{"compound": "unsupported (101) nanosheet comprising 8 cationic layers of m-HfO₂ (P21/c)", "system": "with 2 H2O taken up on each face per 41 Å² cell", "method": "PBEsol on r²SCAN+rVV10 geometries", "remark": "the same calculation in r2SCAN+rVV10 missed its lab check", "E_surf (mean of both faces, relative to the crystal and free H2O at 0 K) [J m⁻²]": 0.30, "adsorption energy per H₂O relative to the bare film (negative if favorable) [eV]": -1.859}
{"compound": "t-Hf₀.₅Zr₀.₅O₂ (101) slab in vacuum (P42/nmc, 5 cation layers)", "system": "indexed on a 3.6 × 3.6 × 5.2 Å cell, Hf and Zr in alternate planes, bare", "method": "LDA on r²SCAN+rVV10 geometries", "remark": "not checked against measurements", "E_surf (mean of both faces) [J m⁻²]": 1.44, "ΔE vs. bulk monoclinic (P21/c) [meV per cation]": 491.0, "energy of the parent bulk crystal relative to the bulk monoclinic (P21/c) phase [meV per cation]": 84.7, "absolute difference in E_vac between the top and bottom surfaces [eV]": 0.01}
{"compound": "a free-standing (-111) film of 2 cation layers cut from monoclinic (P21/c) ZrO2", "system": "bare", "method": "one-shot HSE06 on r²SCAN+rVV10 orbitals and geometries", "remark": "not checked against measurements", "E_surf (mean of both faces) [J m⁻²]": 1.02, "ΔE vs. bulk monoclinic (P21/c) [meV per cation]": 704.0}